First-principles data

PBEsol gives rhombohedral NiCrF6 (R-3) (remark: not the ground state) a min. optical phonon freq. at Γ (imag. as negative) of 134.0 cm^-1.
r²SCAN predicts that SrSc2SnO6 (R3) (at 4 GPa) has a min. optical phonon freq. at Γ (imag. as negative) of 122.8 cm^-1, a mean electronic dielectric constant ε∞ of 4.087, an isotropically averaged refractive index n(λ → ∞) of 2.022 and an extraordinary minus ordinary refractive index of -0.069.
PET-OMat-S (machine-learned potential) gives Zn5Ge (C2/m) a min. optical phonon freq. at Γ (imag. as negative) of 54.29 cm^-1.
SevenNet-0 (machine-learned potential) predicts that rhombohedral ordered GaAs0.8Sb0.2 (R3m) has a min. optical phonon freq. at Γ (imag. as negative) of 30.95 cm^-1.